{"formula": "CuPdV3", "sg": "I4mm, tetragonal", "case": "(1 1 0) surface plane, 8.5 Å film", "xc": "optPBE-vdW", "workfunction [eV]": 4.81}
{"formula": "CaPbSn2O6", "sg": "Amm2", "xc": "MACE-MPA-0 (machine-learned potential)", "E_f [eV/atom]": -1.91}
{"formula": "FeSO4F", "sg": "C2/c, monoclinic", "case": "Ti_{Fe} defect, 1 in 4", "xc": "LDA+U", "remark": "not the ground state", "total spin magnetic moment of the cell [μ_B]": 14, "largest single-site spin moment (m_max) [μ_B]": 4.094}
{"formula": "Cu2GeSe3", "sg": "P31m, trigonal", "case": "neutral V_{Ge} defect, 36-atom cell, from the pure elements", "xc": "DFT (r2SCAN)", "E_f [eV]": -0.21}
{"formula": "IrBaSbO6", "sg": "P312, trigonal", "case": "(11-20) surface plane, 8.0 Å film", "xc": "r2SCAN+D3(BJ)", "largest single-site spin moment (m_max) [μ_B]": 0.484}
{"formula": "AlIrRuTi", "sg": "F-43m, cubic", "case": "(1 1 0) surface plane, 6.4 Å film", "xc": "hybrid DFT (HSE06)", "remark": "doubtful: it includes the strain energy of another functional's geometry", "surface energy γ [J/m2]": 3.07}
{"formula": "AlGa3AsSb3", "sg": "P1, triclinic", "case": "Ge_{Sb} defect (site 2 of 3), 1 in 12", "xc": "DFT (r2SCAN)", "substitution energy E_sub [eV]": 0.79}
{"formula": "Y2PtSi", "sg": "Amm2", "case": "(010) surface, 5.9 Å film", "xc": "PET-OMAD-S (machine-learned potential)", "surface energy γ [J/m2]": 1.37}
{"formula": "Nb3FeCu", "sg": "Fmmm", "xc": "GAM", "electronic density of states near the Fermi level (within about 0.4 eV) [states/eV per atom]": 1.132}
{"formula": "Cd7HgSe7Te", "sg": "Cm", "case": "neutral Se vacancy (site 7 of 7), 32-atom cell, from the pure elements", "xc": "DFT (PBEsol)", "E_f [eV]": 2.75}
{"formula": "InSb2O4Br", "sg": "P4/mmm, tetragonal", "case": "Se_{Br} defect, 1 in 4", "xc": "DFT (r2SCAN)", "remark": "doubtful: the moment doesn't fit the electron count, so bands are partly filled on this k-mesh", "total spin magnetic moment of the cell [μ_B]": 0.850, "largest single-site spin moment (m_max) [μ_B]": 0.459}
{"formula": "Hg3Cs2Ge2S8", "sg": "P-1, triclinic", "case": "neutral V_{Ge} defect, 30-atom cell, from the pure elements", "xc": "hybrid DFT (HSE06)", "remark": "doubtful: it includes the strain energy of another functional's geometry", "E_f [eV]": 2.82}